DFT results

| compound | symmetry | case | theory | remark | formation energy E_f [eV] |
|---|---|---|---|---|---|
| SnPb6Se4Te3 | Cm | neutral Se vacancy (VSe) (site 2 of 4), 42-atom cell, from the pure elements | r²SCAN+rVV10 | doubtful: it includes the strain energy of another functional's geometry | 2.6 |
| AlWTi2 | Fm-3m | neutral W vacancy (VW), 32-atom cell, from the pure elements | PET-OMat-S (machine-learned potential) | - | 0.8 |
| Al4Cu2Ag | R-3m | neutral Cu vacancy (VCu), 28-atom cell, from the pure elements | r²SCAN+SOC | - | 0.9 |
| WTi2Si2 | P4/mbm | neutral Si vacancy (VSi), 30-atom cell, from the pure elements | r²SCAN+SOC | doubtful: it includes the strain energy of another functional's geometry | 3.2 |
| CaIr2SiGe | P4/nmm | neutral Ge-on-Si antisite, 30-atom cell, from the pure elements | DFT-r2SCAN | - | 0.8 |
| AgCaF4 | C2/c | neutral native F interstitial (F_i), 24-atom cell, from the pure elements | SevenNet-0 (machine-learned potential) | doubtful | -0.6 |
| Ni7Pt2FeMn2 | Cmmm | neutral Ni vacancy (VNi) (next to 4 Mn, 4 Ni and 4 Pt), 24-atom cell, from the pure elements | PET-OMat-S (machine-learned potential) | - | 1.6 |
| In2AuNi2 | P3m1 | neutral Ni vacancy (VNi) (next to 4 Au, 4 In and 3 Ni), 30-atom cell, from the pure elements | r²SCAN+rVV10 | - | 0.5 |
| AcKCl4 | P4/mmm | neutral H interstitial defect (H_i), 24-atom cell, from the pure elements | DFT-PBEsol | - | 2.2 |
| AlGa2Sc2 | P4/mbm | neutral Ga vacancy (VGa), 30-atom cell, from the pure elements | DFT-PBEsol | - | 1.8 |
| PdCa2H4 | I4/mmm | neutral Pd vacancy (VPd), 35-atom cell, from the pure elements | DFT-r2SCAN | - | 1.7 |
| Ta6CoC3S6 | C2/m | neutral Ta vacancy (6-fold site), 32-atom cell, from the pure elements | DFT-PBEsol | - | 4.4 |
| Al3RhSc2YSi2 | Amm2 | neutral antisite Y on the Al sublattice (YAl) (site 2 of 2), 36-atom cell, from the pure elements | DFT-HSE06 | doubtful: it includes the strain energy of another functional's geometry | 2.2 |
| Ge4Si3 | I-4m2 | neutral Si vacancy (VSi) (site 1 of 3), 70-atom cell, Si-rich | DFT-PBEsol | doubtful | 2.9 |
| FeRuCaSi2 | I-4m2 | neutral Si vacancy (VSi), 25-atom cell, from the pure elements | DFT-PBEsol | - | 3.4 |
| CoI3 | C2/m | neutral H interstitial defect (H_i), 32-atom cell, I-rich | PET-OMat-S (machine-learned potential) | doubtful: it includes the strain energy of another functional's geometry | 0.9 |
| AlScLa2O6 | R3 | neutral native Al interstitial (Al_i), 30-atom cell, from the pure elements | DFT-PBEsol | - | 2.2 |
| In4Se3S | Imm2 | neutral In-on-Se antisite (site 1 of 3), 32-atom cell, from the pure elements | r²SCAN+D3(BJ) | - | 2.9 |
| Ag2CaTeSe4 | Imma | neutral antisite Te on the Ca sublattice (TeCa), 32-atom cell, from the pure elements | DFT-r2SCAN | - | 4.4 |
| InAl5PAs5 | P1 | neutral In interstitial, 36-atom cell, from the pure elements | DFT-r2SCAN | doubtful | 4.7 |
| Ge2STe | R3m | neutral Ge interstitial, 28-atom cell, from the pure elements | PET-OMAD-S (machine-learned potential) | - | 1.4 |
| Sc3CoAl3Sn2 | P31m | neutral C interstitial, 27-atom cell, from the pure elements | PET-OMat-S (machine-learned potential) | - | 0.7 |
| V4Mo5 | C2/m | neutral V vacancy (site 1 of 2), 36-atom cell, V-rich | DFT-PBEsol | - | 3.8 |
| In2Y6NO | Fm-3m | neutral Y vacancy (VY), 40-atom cell, from the pure elements | MACE-MPA-0 (machine-learned potential) | - | 1.6 |